DFT results

Formula  Case  Functional  Remark  Hf 4f7/2 binding energy (referenced to the vacuum level of the adsorbate-free surface, calibrated to one measured line) [eV]
a-HfO2 functionalized with OH at 6.7 groups/nm²  surface Hf atom (bonded to 6 O, and to O of the adsorbate; 3.0 Å below the adsorbate-free surface's top heavy atom) beside intact adsorbed BuOH, areal coverage of 0.84 per square nanometer  HSE06 ΔSCF on r2SCAN+rVV10 geometries  its lab check passed, but had no case like this; one small patch, and a learned potential made the glass; its calibration, in a metal, may not carry over; less sure for a transition metal in a compound  20.96